Simulation summary

Cs2AgPBr6 (P4/mmm, #123) by r2SCAN meta-GGA => formation energy -1.2 eV per atom
Ga3Al4P7 (R3m, #160), R3m-ordered, unlike-pair fraction 14% by DFT (PBEsol) => energy relative to the R3m order with 43% unlike pairs -1.674 meV/atom
ordered Sn0.25Si0.75C (P-43m, #215) by r2SCAN meta-GGA => volume 12 Å³ per atom
Nb4AlC3 (P63/mmc), +1.5% uniaxial strain along [1-100] by DFT (PBE) => density of states within about 0.4 eV of the Fermi level 0.287 states/eV per atom
Sc2V (P-6m2) by PW91 => density of states within about 0.2 eV of the Fermi level 1.071 states/eV per atom, mean Fermi velocity 2.686 10⁵ m/s, spin polarisation near the Fermi level -44.48 %, largest spin moment on one atom 1.685 μB
HfNbTiO6 (Imm2, #44) by DFT (PBE) => volume 10 Å³ per atom
W2MoSi6 (C222, #21) by DFT (PBEsol) => longest distance from Si to its first shell of neighbours 2.670 Å
Co2NiSi6 (I4/mmm, #139), (001) in-plane biaxial strain of +2% by DFT (PBEsol) => strain normal to the (001) plane -2.165 %